First-principles data

r²SCAN on HSE06 geometries gives sodium substituting for magnesium neighboring lithium substituting for magnesium in periclase (MgO) (charge -1, spin 1/2, about Cs symmetry, nucleus: Mg with 6 O at 2.03 to 2.14 Å, 2.03 Å from the atom with the most spin) (remark: HSE06, which gave the structure, may spread the hole too far) a ²⁵Mg quadrupolar coupling constant C<sub>Q</sub> of 3.02 MHz and a site spin magnetisation (Voronoi-cell integration) of -0.003 electrons.